First-principles data

Crystal & Space group & System & Functional & Remark & Result \\
\hline
non-crystalline InGaZnO4 & - & O atom (bonded to 1 In, 1 Ga and 3 Zn; 2.65 Å from the defect) at an O vacancy holding one H (charge -1; as H on metal; the missing O was bonded to 1 Ga and 3 Zn; nearest metals Zn at 1.6 Å, Zn at 1.8 Å, Ga at 1.9 Å, Zn at 2.0 Å and In at 3.4 Å) & HSE06 on r²SCAN geometries & such values missed their lab check; a learned potential made the glass; metals trap two of the electrons, and in HSE06 such forms are almost never as stable as charge +1 & electric quadrupole coupling constant C_Q of the O-17 nucleus -2.33 MHz \\
(0001)-oriented wurtzite-phase ZnO, surface-hydroxylated to 5.6 bridging OH groups/nm² & - & C atom (in C2H5O; bonded to 2 H, O and C) of the adsorbed product of the step OH* + EtOH → OEt* + H2O, coverage 0.92 per nm² & PBEsol ΔSCF on r²SCAN+rVV10 geometries & the slab has an unscreened polarization field; the slab's own field lowers the top's lines by roughly 0.2 eV against the substrate's; the product may have lower forms & C 1s BE (vs. E_vac of the adsorbate-free surface, one-point calibration to experiment) 289.84 eV \\
a-InGaZnO (In:Ga:Zn = 3:2:1) & - & O atom (bonded to 1 In and 2 Ga; to 2 In and 2 Ga without the defect; 2.45 Å from the defect) at an O vacancy holding two H (charge +2; as one H on metal and a hydroxyl; the missing O was bonded to 3 In and 1 Ga; nearest metals In at 2.1 Å, In at 2.2 Å, Ga at 2.4 Å, In at 2.4 Å and Ga at 3.7 Å) & r²SCAN & not checked against measurements; a learned potential made the glass; without the cell's charged background, about 0.2 eV higher per unit of positive charge; with the core hole its sign may differ & initial-state contribution to the O 1s binding energy shift from the average over O atoms in the defect-free film 0.74 eV; O 1s binding energy shift in the initial-state approximation, relative to the same atom without the defect 0.41 eV \\
non-crystalline Ni45Al30O25 & - & melt-quenched, begun with parallel moments & LDA on PBEsol geometries & its elements have begun to separate, so it may depend on the cell's size; a learned potential made the glass & DOS at the Fermi level 0.62 states/(eV atom) \\
orthorhombic Al3Ni & No. 62 & off-center substitutional C at the Al site, the 8d Al site & GGA-PBEsol & not checked against measurements & defect formation energy relative to the lowest-energy C site at the Al-rich limit where a native defect becomes spontaneous 1.88 eV; defect formation energy relative to the lowest-energy C site at the Ni-rich limit where a native defect becomes spontaneous 0.86 eV; defect formation energy relative to the lowest-energy C site, with chemical potentials halfway between their extremes 1.17 eV \\
the aqueous cleavage of the Ge-N bond of GeF3-NH2 (a cluster model of the oxidised surface of a nitride of Ge) by water & - & 3 further explicit waters, in pure water, associative path & ωB97M-V/SMD//B3LYP-D4 & this method missed its lab check & ΔG(TS4) vs. separated reactants (Ge-O formation, 25 °C) -45.7 kJ mol⁻¹; free energy of the adduct INT4 relative to the isolated reactants at 25 °C -80.1 kJ mol⁻¹; Gibbs free energy of the 5th TS referenced to reactants at infinite separation, Ge–N bond cleavage and H transfer, T = 25 °C -0.5 kJ mol⁻¹; product-complex free energy at 25 °C, referenced to the free reactants -86.7 kJ mol⁻¹ \\
CuCl(110) & - & reaction Cu* + Cl* + CH3CN(g) → Cu vacancy + CuCl(CH3CN)(g) at a top Cu atom (originally bonded to 3 Cl), 1.60 nm² cell & ωB97M-V//r²SCAN+rVV10 & not checked against measurements; the whole slab distorted, so it may not be the real surface & ΔE_overall per atom removed 1.07 eV \\
cubic Al4Sb3As & No. 215 & carbon atom occupying an aluminum lattice site (C(Al)), an ordered alloy & r²SCAN+rVV10 with HSE06 band edges & spin-orbit coupling matters here, and is left out; this method missed its lab check & (+/0) defect level above the top of the valence band 0.75 eV; (+/0) defect level below the bottom of the conduction band 0.67 eV; (0/−) defect level above the top of the valence band 1.10 eV; (0/−) defect level below the bottom of the conduction band 0.33 eV \\
TiN & Fm-3m & ordered alloy with Al on 1 of 8 Ti sites, neutral Ti7AlN8 cell of symmetry Fm-3m, in tension along [100], other stresses relaxed & r²SCAN & - & lateral strain ε_lat normal to the plane containing the load axis and [010] at 1% longitudinal tensile strain -0.2 %; lateral strain ε_lat normal to the plane containing the load axis and [010] at 2.5% longitudinal tensile strain -0.4 %; lateral strain ε_lat normal to the plane containing the load axis and [010] at 5% longitudinal tensile strain -0.9 %; lateral strain ε_lat normal to the plane containing the load axis and [010] at 7.5% longitudinal tensile strain -1.2 %; lateral strain ε_lat normal to the plane containing the load axis and [010] at 10% longitudinal tensile strain -1.5 %; lateral strain ε_lat normal to the plane containing the load axis and [010] at 12.5% longitudinal tensile strain -1.8 % \\
bixbyite In2O3 & Ia-3 & Hf on In's site next to interstitial F, in its lowest form at each charge & HSE06 & not checked against measurements & change in defect formation energy at -1.5% volumetric strain under hydrostatic deformation, charge state 0 80 meV; change in defect formation energy at +1.5% volumetric strain under hydrostatic deformation, charge state 0 -77 meV; formation energy shift for q = 0 under -2% in-plane biaxial strain on (001), energetically preferred orientation 127 meV; formation energy shift for q = 0 under +2% in-plane biaxial strain on (001), energetically preferred orientation -93 meV; formation enthalpy change of the defect in charge state 0 with uniaxial loading along [110] to -1% strain, preferred orientation -4 meV; formation enthalpy change of the defect in charge state 0 with uniaxial loading along [110] to +1% strain, preferred orientation -40 meV \\
NiF2(110) & - & reaction Ni* + 2 F* + PMe3(g) → Ni vacancy + NiF2(PMe3)(g) at a top Ni atom (originally bonded to 5 F), 1.20 nm² cell & r²SCAN+rVV10 & not checked against measurements; a structure isn't fully relaxed; another spin state is close in energy & ΔE_overall per atom removed 4.01 eV \\
clean (11-20)-oriented InN surface & - & reaction Ga(CH3)3(g) → Ga(CH3)2* + CH3* (dissociative adsorption; Ga(CH3)2 goes to the N atom and CH3 to the In atom) at two bonded surface atoms (bare In and bare N), 1.40 nm² cell & transition-state theory on HSE06-D3(BJ)//r²SCAN+rVV10 & r2SCAN+rVV10 missed its lab check on barriers; a barrierless path may exist & log k (base 10, s⁻¹) referenced to the adsorbed state, T = 400 °C 12.1 \\
bare Ti(0001) & - & ordered monolayer of the phosphonic acid C18H39O3P (R-PO(OH)2 → RPO3H* + ½ H2, R = octadecyl), 3.85 molecules per nm², 2 per cell & rev-vdW-DF2 & r2SCAN+rVV10's magnetism here may be an artefact; a packing that reacted further is lower, so the layer may not last; without spin, though the layer may be magnetic & number of tail bonds in the gauche conformation 0 per cell; average number of molecule–surface bonds 4 per molecule; average O–Ti bond length (molecule–surface) 2.23 Å \\
the gas-phase protolysis NbH3Cp2 + HCl → NbH2Cp2Cl + H2 & - & - & transition-state theory with Eckart tunneling on PW6B95-D3(BJ)//ωB97X-D3(BJ) & the same calculation in ωB97M-V missed its lab check on rates & log10 rate constant (cm3 molecule-1 s-1, 100 °C, high-P limit) -20.8; log10 rate constant (cm3 molecule-1 s-1, 200 °C, high-P limit) -19.0; log10 rate constant (cm3 molecule-1 s-1, 300 °C, high-P limit) -17.8; log10 rate constant (cm3 molecule-1 s-1, 400 °C, high-P limit) -16.9 \\
bare Ni(111) substrate & - & ordered monolayer of the phosphonic acid C10H6F17O3P (R-PO(OH)2 → RPO3H* + ½ H2, R = 1H,1H,2H,2H-perfluorodecyl), 2.4 molecules per nm², 1 per cell & BEEF-vdW on rev-vdW-DF2 geometries & not checked against measurements & average reaction energy per adsorbate (uncoated surface and gas as reference, negative = favourable) -1.82 eV; work function of the surface without the monolayer 5.28 eV \\
WSe2 & - & recoiling Se atom, 2H polytype, bonded to 3 W, 150-atom cell at 0 K, at r2SCAN+rVV10's lattice, kicked along [0.7 0.3 -1 0.48], 31° from pointing at a bonded neighbour, on a line that passes 0.9 Å from the Se atom 4.6 Å ahead, one trajectory after a recoil of 67.5 eV & r²SCAN & not checked against measurements & highest potential energy of any trajectory frame, referenced to the ideal crystal 51.58 eV \\